WC predicts that GaPd (Pm3̄m) has an electronic density of states near the Fermi level (within about 0.2 eV) of 0.333 states/eV per atom and a mean carrier speed at the Fermi energy of 8.833 10⁵ m/s.

DFT (LDA) gives CuNiSn₄ (R3̄m) an electronic density of states near the Fermi level (within about 0.2 eV) of 0.344 states/eV per atom.

DFT-PBEsol gives GaSiTa₄ (I422) (at the lattice parameters of Zr₄GaSi) an electronic density of states near the Fermi level (within about 0.2 eV) of 0.643 states/eV per atom, a direction-averaged ωp of 3.074 eV, a ħω_p,ab of 2.183 eV, an unscreened plasma frequency along c of 4.338 eV, an orientationally averaged ρλ figure of merit of 18.65 10⁻¹⁶ Ω m² and a (ρλ)_ab of 32.20 10⁻¹⁶ Ω m².

SOGGA gives InSSc₂ (R3̄m) an electronic density of states near the Fermi level (within about 0.2 eV) of 0.472 states/eV per atom and a mean carrier speed at the Fermi energy of 4.383 10⁵ m/s.

HSE03 predicts that CuInSn (R3̄m) has an electronic density of states near the Fermi level (within about 0.2 eV) of 0.330 states/eV per atom.

HISS gives MoNW (P2/m) an electronic density of states near the Fermi level (within about 0.2 eV) of 0.404 states/eV per atom.

DFT (r2SCAN) gives VS (Cm) an electronic density of states near the Fermi level (within about 0.2 eV) of 0.471 states/eV per atom and a mean carrier speed at the Fermi energy of 1.562 10⁵ m/s.

TM gives LaScSi₂ (Amm2) an electronic density of states near the Fermi level (within about 0.2 eV) of 0.760 states/eV per atom and a mean carrier speed at the Fermi energy of 2.653 10⁵ m/s.

revTPSS predicts that HfNbCN (P-6m2) has an electronic density of states near the Fermi level (within about 0.2 eV) of 0.171 states/eV per atom.

hybrid DFT (HSE06) gives GaOSc₃ (Pm3̄m) an electronic density of states near the Fermi level (within about 0.2 eV) of 0.442 states/eV per atom.

hybrid DFT (HSE06) predicts that AlIn₂Y (P4/mmm) (remark: doubtful) has an electronic density of states near the Fermi level (within about 0.2 eV) of 0.450 states/eV per atom and a mean carrier speed at the Fermi energy of 5.656 10⁵ m/s.

DFT (r2SCAN) gives AgRu (P3m1) (at the lattice parameters of RuIr) an electronic density of states near the Fermi level (within about 0.2 eV) of 0.921 states/eV per atom, a direction-averaged ωp of 5.769 eV, a ħω_p,ab of 6.485 eV, an unscreened plasma frequency along c of 3.970 eV, an orientationally averaged ρλ figure of merit of 7.162 10⁻¹⁶ Ω m² and a (ρλ)_ab of 5.655 10⁻¹⁶ Ω m².